1. the gas-phase reaction AlH2(EtCp) → AlH2(cyclo[C(CH2)CHCHCHCH]) + CH3: rev-vdW-DF2//PBE0-D3(BJ) (remark: not checked against measurements) reaction enthalpy ΔrH at T = 298 K 297.0 kJ/mol
2. gas-phase reaction CH3NC(CH3)NCO → CH3NCCH2 + NHCO: rev-vdW-DF2//PBE0-D3(BJ) (remark: not checked against measurements) reaction enthalpy ΔrH at T = 298 K 116.2 kJ/mol
3. gas-phase reaction Mg(NEt2)2 + H2O → Mg(NEt2)(OH) + HNEt2: ωB97M(2)//PBE0-D3(BJ) (remark: not checked against measurements) reaction enthalpy ΔHr at T = 298 K -54.6 kJ/mol
4. gas-phase proton-transfer reaction TaBr5 + HCOOH → Ta(HCOO)Br4 + HBr: r2SCAN-D4//ωB97X-D3(BJ) (remark: the same calculation in ωB97M-V missed its lab check on transition metals' reaction enthalpies) enthalpy change of the reaction at 298 K -23.4 kJ/mol
5. the gas-phase reaction Y(OiPr)3 + H2O → Y(OH)(OiPr)2 + iPrOH: PBE0-D3(BJ) (remark: not checked against measurements) reaction enthalpy ΔHr at T = 298 K 7.8 kJ/mol, reaction entropy ΔSr (298 K, 1 bar) 22 J/(mol K)
6. gas-phase reaction Rh(acac)(cod) → Rh(CH3)(cod) + CH3C(O)CHCO, acac: acetylacetonate, cod: 1,5-cyclooctadiene: PBE0-D3(BJ) (remark: not checked against measurements) reaction enthalpy ΔrH at T = 298 K 305.1 kJ/mol, reaction entropy ΔS at T = 298 K and p = 1 bar 223 J/(mol K)
7. gas-phase reaction B(nPr)3 → BH(nPr)2 + propene: ωB97M-V//PBE0-D3(BJ) (remark: not checked against measurements) reaction enthalpy ΔHr at T = 298 K 123.6 kJ/mol, Gibbs free energy of reaction at 298 K and 1 bar 69 kJ/mol, Gibbs free energy of reaction at 500 K and 1 bar 30 kJ/mol, Gibbs free energy of reaction at 700 K and 1 bar -9 kJ/mol
8. gas-phase reaction Si2H6 → SiH(SiH3) + H2: ωB97M(2)//PBE0-D3(BJ) reaction enthalpy ΔHr at T = 298 K 236.8 kJ/mol
9. gas-phase reaction Co(iPr-dad)2 → Co(iPr-dad) + iPr-dad, iPr-dad: 1,4-diisopropyl-1,4-diazabutadiene: r2SCAN+rVV10//PBE0-D3(BJ) (remark: not checked against measurements; a ground state's spin is unsure) reaction enthalpy ΔrH at T = 298 K 339.3 kJ/mol
10. gas-phase reaction Zn(iPr-amd)(C2H5) → Zn(CH3CH(CH3)NC(CH3)NH)(C2H5) + CH3CHCH2, iPr-amd: N,N'-diisopropylacetamidinate: r2SCAN+rVV10//PBE0-D3(BJ) (remark: not checked against measurements) reaction enthalpy ΔrH at T = 298 K 81.5 kJ/mol
11. PtCl2(CO)2 + SiH3 → PtCl(CO)2 + SiH3Cl (abstraction, gas phase): PW6B95-D3(BJ)//ωB97X-D3(BJ) (remark: the same calculation in ωB97M-V missed its lab check on transition metals' reaction enthalpies; strong spin-orbit coupling is left out) enthalpy change of the reaction at 298 K -135.6 kJ/mol
12. the gas-phase reaction Si(NMe2)(OMe)3 → SiH(OMe)3 + MeN=CH2: PBE0-D3(BJ) (remark: not checked against measurements) reaction enthalpy ΔHr at T = 298 K 176.2 kJ/mol, reaction entropy ΔSr (298 K, 1 bar) 177 J/(mol K)
13. the gas-phase protolysis AlCl3 + N2H4 → Al(NH2NH)Cl2 + HCl: PBE0-D3(BJ)//ωB97X-D3(BJ) enthalpy change of the reaction at 298 K 42.1 kJ/mol
14. the gas-phase ligand exchange NbBr5 + SiH3N(CH3)2 → Nb(N(CH3)2)Br4 + SiH3Br: PW6B95-D3(BJ)//ωB97X-D3(BJ) (remark: not checked against measurements) enthalpy change of the reaction at 298 K -41.0 kJ/mol
15. gas-phase reaction SbH3 + HF → SbH2F + H2: ωB97M(2)//PBE0-D3(BJ) (remark: not checked against measurements) reaction enthalpy ΔHr at T = 298 K -15.3 kJ/mol
16. the gas-phase ligand exchange WF6 + Al(CH3)2Cl → WClF5 + Al(CH3)2F: r2SCAN-D4//ωB97X-D3(BJ) (remark: not checked against measurements) enthalpy change of the reaction at 298 K 15.3 kJ/mol